Simulation summary

MoSSe (P63mc, No. 186) was studied in PBE+D3(BJ), where its static dielectric constant equals 14.1. Within PBEsol, NaCl is found to have a static dielectric constant of 6.0. As measured, it has a static permittivity of 6.2. Within PBE+D3(BJ), WSTe (P63mc) is found to have a static dielectric constant of 15.7. Within PBE+D3(BJ), WMoS2Se2 (P-6m2, No. 187) (SL with (m, n) = (1, 1)) (remark: doubtful) is found to have a static dielectric constant of 13.5. Mo2S3Se (P3m1) was studied in PBE+D3(BJ), where its static dielectric constant equals 13.5. A-type Y2O3 (P-3m1) was studied in PBEsol, where its static dielectric constant equals 19.3. In experiments on Y2O3 (Ia-3), the static permittivity is 15 (approximate value). HfZrO4 (I-4m2) (1 + 1 superlattice) was studied in PBE, where its static dielectric constant equals 15.0. Measurements on Hf0.5Zr0.5O2 (alloy, mixed orthorhombic/tetragonal) find a static permittivity of 36 (298 K, 10 nm ALD film, oxygen-rich (10 s ozone dose), 1 kHz, zero bias, small-signal capacitance). A-La2O3 was studied in PBEsol, where its static dielectric constant equals 26.2. Experiment gives it a static permittivity of 30 (approximate). Within PBEsol, GaAlPAs (P3m1, No. 156) (SL with (m, n) = (3, 3)) (remark: doubtful) is found to have a static dielectric constant of 12.4. rutile TiO2 was studied in PBEsol (remark: doubtful), where its static dielectric constant equals 442.4. As measured, it has a static permittivity of 173 (rutile, single crystal, along the principal crystal axis). Within PBE, Ca2SrBaN2Cl2 (R3m, No. 160) (SL with (m, n) = (1, 1)) is found to have a static dielectric constant of 18.1. TiGeO4 (Pmma, No. 51) (SL with (m, n) = (2, 2)) was studied in PBEsol, where its static dielectric constant equals 20.2.